Simulation summary

Formula, Case, Method, Remark, Base-10 logarithm of the TiSi2(001)-to-SiO2 uptake rate ratio at 150 °C
bare C54-TiSi2(001) vs. a-SiO2 (4.1 OH/nm²), "initial uptake of tricarbonyl(trimethylenemethane)ruthenium with no inhibitor, 10 Pa precursor partial pressure", transition-state theory on rev-vdW-DF2//r²SCAN+rVV10 (no better than guessing on published processes), "this method missed its lab check on sticking probabilities; first steps on ideal surfaces, not a film's selectivity; one patch of a glass that a learned potential made; the reference surface relaxed to a lower form; the slab has a lower form; this approach missed its lab check on selectivity; uptake on TiSi2(001) may be too high", 8.7